Li5Ca7Sn11 [Cmcm, #63] | r²SCAN | average Li Bader charge: 0.86 e | average Ca Bader charge: 1.37 e | average Sn Bader charge: -1.26 e
Sr5Si7 [P-62m, #189] | r²SCAN | average Sr Bader charge: 1.31 e | average Si Bader charge: -0.93 e
BaLaAuTeSe2 [Cmcm] | r2SCAN+rVV10 | average Ba Bader charge: 1.45 e | average La Bader charge: 1.80 e | average Au Bader charge: -0.34 e | average Te Bader charge: -0.78 e | average Se Bader charge: -1.06 e
KCu4(PO4)3 [P-1] | r2SCAN+U | average K Bader charge: 0.89 e | average Cu Bader charge: 1.32 e | average P Bader charge: 3.88 e | average O Bader charge: -1.48 e
Rb2CeScSe4 [P2/m, #10] | r2SCAN+rVV10 | average Rb Bader charge: 0.78 e | average Ce Bader charge: 1.80 e | average Sc Bader charge: 1.84 e | average Se Bader charge: -1.30 e
MoZn2Al [P4/mmm, #123] | r²SCAN | average Mo Bader charge: -0.67 e | average Zn Bader charge: -0.27 e | average Al Bader charge: 1.22 e
BaY(PO4)2 [C2/m, #12] | r²SCAN | average Ba Bader charge: 1.70 e | average Y Bader charge: 2.37 e | average P Bader charge: 3.88 e | average O Bader charge: -1.48 e
Sr3Rh2Zn [R-3c, #167] | r²SCAN | average Sr Bader charge: 1.25 e | average Rh Bader charge: -1.58 e | average Zn Bader charge: -0.60 e